First-principles data

formula, space group, functional, remark, result, lab value
Co16Al14SiB, Cm, r2SCAN, -, magnetic moment per atom 0.0 μB/atom, -
Ru7RhGe12, P-4, r2SCAN, -, magnetic moment per atom 0.0 μB/atom, -
Ba2La2Cu13, R-3m, r2SCAN, -, density 6.14 g cm⁻³; signed distance to the hull of all other phases (positive above) 50 meV per atom; cohesive energy of the solid 3.74 eV atom⁻¹; electronic DOS g(EF) 0.46 per eV per atom, -
MgNi2Si2(103) slab, I4/mmm, RPBE, -, DFT-RPBE adsorption energy E_ads of H -0.35 eV; DFT-RPBE adsorption energy E_ads of S -1.37 eV; ΔE_H* − ΔE_S* (RPBE) 1.02 eV, -
Mg2Ta2Mo3Si2N10, C2/m, r2SCAN, the magnetic order is undecided, magnetic moment per atom 0.1 μB/atom, -
ZnSe (zinc selenide), P-3m1, r2SCAN+rVV10, -, Wulff-shape surface energy Σγ_hkl A_hkl/ΣA_hkl 0.13 J/m2; Wulff shape flatness 1; elongation of the equilibrium morphology 2.26; degree of sphericity of the equilibrium crystal habit 0.80; formation energy of a 5-nanometer particle -0.557 eV atom⁻¹, "ZnSe (F-43m): surface energy = 0.6 J/m² ((110) face, fracture energy, fracture experiments)"
AcAgO2, R-3m, r2SCAN, -, elastic shear modulus 21 GPa; Young's modulus (Y) 58 GPa, -
Co7Ge2, C2/m, r2SCAN, -, enthalpy of formation 0.0 eV atom⁻¹, -